First-principles data

We ran DFT-PBEsol on SrBaNBr (R3m, rhombohedral) and found that its lowest zone-center optical phonon frequency (negative if imaginary) is 77.06 1/cm, its direction-averaged optical dielectric constant is 5.589, its orientation-averaged phonon thermal conductivity at 300 K is 2.591 W m⁻¹ K⁻¹, its κ$_{ph}$(300 K) perpendicular to the c axis is 2.918 W m⁻¹ K⁻¹, its lattice contribution to the c-axis thermal conductivity at 300 K is 1.935 W m⁻¹ K⁻¹ and its directionally averaged lattice thermal conductivity at 300 K without isotope scattering is 2.606 W m⁻¹ K⁻¹.
When Zn$_2$Ca$_3$Na (P4mm, tetragonal) is calculated with PET-OMat-S (machine-learned potential), the bulk modulus B$_0$ is 16 GPa.